r²SCAN+U gives NiGeO₃ in R3c a magnetic moment per atom of 0.00 Bohr magnetons per atom. r2SCAN gives TlUO₃ in Fd3̄m a magnetic moment per atom of 0.00 Bohr magnetons per atom. r2SCAN predicts that lithium manganese(III) oxide in C2 has a magnetic moment per atom of 0.00 Bohr magnetons per atom. PBE gives LaOs₃B₂ in P6/mmm a magnetic moment per atom of 0.00 Bohr magnetons per atom.